Calculated properties

Within r²SCAN, BaLaTi2O5N(201) surface (Pmc21) is found to have a surface energy σ of 1.14 J m-2.

Within PBEsol, CsNi12CuZn9As2 (P4/mmm) is found to have a modulus of rigidity of 48 GPa and a modulus of elasticity in tension of 123 GPa.

SiI3 (Pnma) was studied in HSE06+D3, where its ΔE_f equals -0.38 eV atom⁻¹.

Within r2SCANh, Sr16Sn7PoO32 (P2/m) is found to have a volume per atom of 15.1 A^3/atom.

A (01-15) slab of potassium sodium bismuth telluride K3Na3Bi7Te14 (R-3) was studied in r2SCAN+rVV10, where its ionization energy equals 4.76 eV.

Within PBEsol, the strontium ruthenium oxide Sr7Ru2O12 (Pbam) is found to have a volume per atom of 14.6 A^3/atom.

Within r²SCAN, the tantalum iridium silicide TaIrSi (F-43m) is found to have a density of 12.86 g/cc and an E_coh of 7.42 eV atom⁻¹.

Within r2SCAN+rVV10, InRh3Te2S3(001) surface (P212121) (remark: may be polar) is found to have a surface energy σ of 1.01 J m-2.

Within r2SCAN+rVV10, La3Sb3N(10-1) surface (C2/m) is found to have a surface energy σ of 0.74 J m-2.

Within r²SCAN, the manganese nickel nitride MnNi3N (Pm-3m) is found to have a largest atomic magnetic moment of 4.13 μB, a saturation magnetisation μ_0M_s of 1.19 T, a Fermi-level spin polarization magnitude of 67 % and a ferromagnetic stabilization energy relative to the lowest competing magnetic order of 57 meV per magnetic atom.

As23Se2S24Br23 (P1) (NM calculation) was studied in HSE06+D3, where its volume per atom equals 24.3 A^3/atom.

Within r²SCAN, Dy5AsS5(101) surface (C2/m) is found to have a work function φ of 2.96 eV.

Within r2SCAN+D4, BiGeTe2I (R3m) is found to have a density of 6.50 g/cc.

Within r2SCAN+rVV10, Cu2SnSeS2 (Cmc21) is found to have a volume per atom of 20.7 A^3/atom.

Within G0W0 with the Wannier-Mott model (from r2SCAN), Mg4Te3Se (P-4m2) (remark: with the binding by the Wannier-Mott model) is found to have a calculated optical bandgap at the G0W0/BSE level of 3.84 eV and a G0W0-BSE energy of the first direct exciton of 3.84 eV.

the scandium cobalt silicide ScCoSi (P-62m) was studied in r²SCAN, where its ΔE_f equals -0.70 eV atom⁻¹.